{"formula": "Ni3Al2AgCu9", "sg": "Cm, No. 8", "xc": "PET-OMat-S (machine-learned potential)", "bulk modulus [GPa]": 140}
{"formula": "KIBr2", "sg": "R-3m, No. 166", "case": "neutral bromine-site vacancy, cell size N_atoms = 28", "xc": "HSE06 hybrid DFT", "remark": "doubtful", "theoretical widest gap near the Fermi level [eV]": 1.708}
{"formula": "Ru2Co5Cu5", "sg": "P3m1, No. 156", "xc": "r2SCAN meta-GGA", "lattice constant a [Å]": 2.559, "lattice constant c [Å]": 24.75}
{"formula": "NiSi2", "case": "film with its surfaces parallel to the (311) planes, ~15 Å thick, outermost Si replaced by Al", "xc": "DFT (PBEsol)", "theoretical band gap [eV]": 0.00}